Simulation summary

* three-coordinated Si bonded to one Ge, one O and one Si near the interface of HfO₂/SiO₂ on Si₀.₇₅Ge₀.₂₅(001) biaxially strained to Si, 0.6 Å into the Si0.75Ge0.25 from interface 1, the upper (001) face of Si0.75Ge0.25 against SiO2, total charge 0, reaction: Si• + H2S → Si-SH + H: HISS (remark: one path at one site in one model; the released atom ends up bonded, not free; an end point may not be fully relaxed; not checked against measurements) ΔE_IS vs. DB⁰ + H₂S(g) 0.88 eV